GIPAW in r2SCAN-L, on the structure from r2SCAN run on Sr3Al3N5 (space group P-1), element: Al finished: mean shift of ²⁷Al = 107 ppm, largest span of ²⁷Al's shielding = 36 ppm